Calculated properties

Co4PtGa5 in P4/mmm was studied in r²SCAN, where its Co 3d orbital occupancy per atom equals 8.0, its Co 3d-band center vs. E_F (occupied states) equals -1.89 eV, its Pt 5d orbital occupancy per atom equals 9.0, its Pt 5d-band center vs. E_F (occupied states) equals -4.23 eV, its Ga 4s orbital occupancy per atom equals 1.0 and its Ga 4s-band center vs. E_F (occupied states) equals -7.95 eV.
Within r²SCAN, Zn2InGa9 in P6/mmm is found to have a Ga 4s orbital occupancy per atom of 1.3, a Ga 4s-band center vs. E_F (occupied states) of -5.71 eV, a Ga 4p orbital occupancy per atom of 2.0 and a Ga 4p-band center vs. E_F (occupied states) of -4.06 eV.
Tl2CeBr2Cl4 in C2/m was studied in r²SCAN+rVV10, where its Tl 6s orbital occupancy per atom equals 2.0, its centroid of the occupied Tl 6s PDOS (E_VBM = 0) equals -2.89 eV, its Tl 6p orbital occupancy per atom equals 0.7, its Ce 5d orbital occupancy per atom equals 2.0, its Ce 4f orbital occupancy per atom equals 1.0 and its centroid of the occupied Ce 4f PDOS (E_VBM = 0) equals -0.91 eV.
AgBiO(AsO4) in C2/c was studied in r²SCAN, where its As 4s orbital occupancy per atom equals 0.5, its As 4s-band center vs. E_F (occupied states) equals -9.47 eV, its As 4p orbital occupancy per atom equals 1.2, its As 4p-band center vs. E_F (occupied states) equals -5.74 eV, its O 2p orbital occupancy per atom equals 5.0 and its O 2p-band center vs. E_F (occupied states) equals -3.56 eV.
MgZr4C2Bi in P-6m2 was studied in r²SCAN, where its Bi 6p orbital occupancy per atom equals 3.4 and its Bi 6p-band center vs. E_F (occupied states) equals -3.66 eV.
Within r²SCAN+rVV10, CsSrAcBr6 in P-31c is found to have a Cs 5p orbital occupancy per atom of 6.0, a centroid of the occupied Cs 5p PDOS (E_VBM = 0) of -6.04 eV, an Ac 6d orbital occupancy per atom of 1.6, an Ac 5f orbital occupancy per atom of 0.4, a centroid of the occupied Ac 5f PDOS (E_VBM = 0) of -0.48 eV and a Br 4p orbital occupancy per atom of 5.6.
Rb2CoV2O7 in P-421m was studied in r²SCAN+U, where its O 2p orbital occupancy per atom equals 4.9 and its centroid of the occupied O 2p PDOS (E_VBM = 0) equals -2.90 eV.
Rb2Pb2Si2O7 in P-3m1 was studied in r²SCAN, where its Rb 4p orbital occupancy per atom equals 6.0, its centroid of the occupied Rb 4p PDOS (E_VBM = 0) equals -8.71 eV, its Pb 6s orbital occupancy per atom equals 1.6, its centroid of the occupied Pb 6s PDOS (E_VBM = 0) equals -5.22 eV, its Pb 6p orbital occupancy per atom equals 1.2 and its centroid of the occupied Pb 6p PDOS (E_VBM = 0) equals -2.36 eV.
SrLa2TeO7 in P2_1/c was studied in r²SCAN, where its Te 5p orbital occupancy per atom equals 1.2, its centroid of the occupied Te 5p PDOS (E_VBM = 0) equals -4.85 eV, its O 2p orbital occupancy per atom equals 4.9 and its centroid of the occupied O 2p PDOS (E_VBM = 0) equals -1.75 eV.
Ni3Bi4 in C2/m was studied in r²SCAN, where its Ni 3d orbital occupancy per atom equals 8.9, its Ni 3d-band center vs. E_F (occupied states) equals -1.89 eV, its Bi 6s orbital occupancy per atom equals 1.9, its Bi 6s-band center vs. E_F (occupied states) equals -11.13 eV, its Bi 6p orbital occupancy per atom equals 3.3 and its Bi 6p-band center vs. E_F (occupied states) equals -3.23 eV.
TiPt9Ga2 in P4/mmm was studied in r²SCAN, where its Ga 4p orbital occupancy per atom equals 2.1 and its Ga 4p-band center vs. E_F (occupied states) equals -5.00 eV.
La2PtCu3 in Fmmm was studied in r²SCAN, where its Cu 3d orbital occupancy per atom equals 9.7 and its Cu 3d-band center vs. E_F (occupied states) equals -3.09 eV.
Within r²SCAN, Sr3Al2Si4 in C2/m is found to have an Al 3p orbital occupancy per atom of 2.1, an Al 3p-band center vs. E_F (occupied states) of -4.19 eV, a Si 3p orbital occupancy per atom of 3.5 and a Si 3p-band center vs. E_F (occupied states) of -2.63 eV.
La6PdTe2 in P-62m was studied in r²SCAN+rVV10, where its La 5d orbital occupancy per atom equals 2.3, its La 5d-band center vs. E_F (occupied states) equals -1.62 eV, its La 4f orbital occupancy per atom equals 0.1, its La 4f-band center vs. E_F (occupied states) equals -1.47 eV, its Pd 4d orbital occupancy per atom equals 9.1 and its Pd 4d-band center vs. E_F (occupied states) equals -3.54 eV.
Within r²SCAN, PtAu in Cmmm is found to have a Pt 5d orbital occupancy per atom of 9.0, a Pt 5d-band center vs. E_F (occupied states) of -2.78 eV, an Au 5d orbital occupancy per atom of 9.7 and an Au 5d-band center vs. E_F (occupied states) of -4.10 eV.
doubly ordered perovskite NaHoNiWO6 was studied in r²SCAN+U, where its Ho 5d orbital occupancy per atom equals 1.2, its centroid of the occupied Ho 5d PDOS (E_VBM = 0) equals -3.07 eV, its Ni 3d orbital occupancy per atom equals 8.2, its centroid of the occupied Ni 3d PDOS (E_VBM = 0) equals -2.41 eV, its W 5d orbital occupancy per atom equals 3.0 and its centroid of the occupied W 5d PDOS (E_VBM = 0) equals -4.50 eV.
Within r²SCAN, MgVB3 in Cmcm is found to have a V 3d orbital occupancy per atom of 3.9, a V 3d-band center vs. E_F (occupied states) of -3.08 eV, a B 2p orbital occupancy per atom of 2.8 and a B 2p-band center vs. E_F (occupied states) of -5.27 eV.
La6BiSb3As2 in C2/m was studied in r²SCAN+rVV10, where its La 5d orbital occupancy per atom equals 1.9, its La 4f orbital occupancy per atom equals 0.2, its La 4f-band center vs. E_F (occupied states) equals -1.18 eV, its Bi 6s orbital occupancy per atom equals 1.6, its Bi 6s-band center vs. E_F (occupied states) equals -10.15 eV and its Bi 6p orbital occupancy per atom equals 3.7.
Cs3YAc2S6 in C2/m was studied in r²SCAN+rVV10, where its Cs 5p orbital occupancy per atom equals 5.9, its centroid of the occupied Cs 5p PDOS (E_VBM = 0) equals -7.58 eV, its Y 4d orbital occupancy per atom equals 1.7, its Ac 6d orbital occupancy per atom equals 1.7, its Ac 5f orbital occupancy per atom equals 0.5 and its centroid of the occupied Ac 5f PDOS (E_VBM = 0) equals -2.01 eV.
Within r²SCAN+rVV10, CoAuSb6 in C2/m is found to have a Co 3d orbital occupancy per atom of 8.0, a Co 3d-band center vs. E_F (occupied states) of -2.12 eV, an Au 5d orbital occupancy per atom of 9.5, an Au 5d-band center vs. E_F (occupied states) of -5.72 eV, a Sb 5s orbital occupancy per atom of 1.8 and a Sb 5s-band center vs. E_F (occupied states) of -9.68 eV.
Within r²SCAN, Co2Ni8Pd in C2/m is found to have a Co 3d orbital occupancy per atom of 7.7, a Co 3d-band center vs. E_F (occupied states) of -2.99 eV, a Ni 3d orbital occupancy per atom of 8.8, a Ni 3d-band center vs. E_F (occupied states) of -2.29 eV, a Pd 4d orbital occupancy per atom of 9.3 and a Pd 4d-band center vs. E_F (occupied states) of -3.76 eV.
Within r²SCAN, KZn4(BO3)3 in P2/c is found to have a K 3p orbital occupancy per atom of 6.0, a centroid of the occupied K 3p PDOS (E_VBM = 0) of -11.94 eV, a Zn 3d orbital occupancy per atom of 9.9, a centroid of the occupied Zn 3d PDOS (E_VBM = 0) of -4.37 eV, a B 2p orbital occupancy per atom of 1.0 and a centroid of the occupied B 2p PDOS (E_VBM = 0) of -4.74 eV.
CsNpO4 in P2_1/c was studied in r²SCAN, where its Cs 5p orbital occupancy per atom equals 5.9, its centroid of the occupied Cs 5p PDOS (E_VBM = 0) equals -6.38 eV, its Np 6d orbital occupancy per atom equals 1.7, its centroid of the occupied Np 6d PDOS (E_VBM = 0) equals -3.27 eV, its Np 5f orbital occupancy per atom equals 3.6 and its centroid of the occupied Np 5f PDOS (E_VBM = 0) equals -1.95 eV.
Ba3Al2PuO8 in P-3m1 was studied in r²SCAN+U, where its Ba 5p orbital occupancy per atom equals 5.9, its centroid of the occupied Ba 5p PDOS (E_VBM = 0) equals -11.30 eV, its Al 3p orbital occupancy per atom equals 0.8, its centroid of the occupied Al 3p PDOS (E_VBM = 0) equals -3.15 eV, its Pu 6d orbital occupancy per atom equals 1.6 and its centroid of the occupied Pu 6d PDOS (E_VBM = 0) equals -3.57 eV.